At the PBE0-D3(BJ)//ωB97X-D3(BJ) level, the gas-phase dissociative electron attachment e⁻ + MoCp2(OMe)2 → MoCp(OMe)2⁻ + Cp (remark: not checked against measurements) shows a thermochemical threshold Eth(0 K) of 1.51 eV. At the ωB97M-V//ωB97X-D3(BJ) level, the gas-phase ion-pair formation e⁻ + c-C6H12 → C6H11⁺ (SMILES [CH]1CCCCC1) + H⁻ + e⁻ (parent molecule: cyclohexane) (remark: not checked against measurements) shows a thermochemical threshold Eth(0 K) of 10.33 eV. According to B2GP-PLYP-D3(BJ)//ωB97X-D3(BJ), the gas-phase dissociative ionization e⁻ + AlMeI → AlI⁺ + CH3 + 2 e⁻ (remark: not checked against measurements) has a thermochemical threshold Eth(0 K) of 10.11 eV. At the PBE0-D3(BJ)//ωB97X-D3(BJ) level, the gas-phase electron-impact ion-pair formation H₂O₂ + e⁻ → OH⁺ + OH⁻ + e⁻ (parent molecule: hydrogen peroxide) (remark: not checked against measurements) shows a thermochemical threshold Eth(0 K) of 13.36 eV. At the r2SCAN-D4//ωB97X-D3(BJ) level, the gas-phase DEA reaction WHCl₃ + e⁻ → WCl₃⁻ + H (remark: not checked against measurements) shows a thermochemical threshold Eth(0 K) of 1.14 eV. At the PBE0-D3(BJ)//ωB97X-D3(BJ) level, the ionizing collision of an electron with a free CFCl₂ molecule producing CCl₂ + F⁺ + 2e (remark: not checked against measurements) shows a thermochemical threshold Eth(0 K) of 21.77 eV. At the B2GP-PLYP-D3(BJ)//ωB97X-D3(BJ) level, dissociative electron attachment to gas-phase TaF₄(NH₂) forming NH₂⁻ and TaF₄ (remark: not checked against measurements) shows a thermochemical threshold Eth(0 K) of 3.62 eV. At the B2GP-PLYP-D3(BJ)//ωB97X-D3(BJ) level, the Ca⁺ + H⁻ ion-pair channel in gas-phase electron–CaH collisions (remark: not checked against measurements) shows a thermochemical threshold Eth(0 K) of 7.07 eV.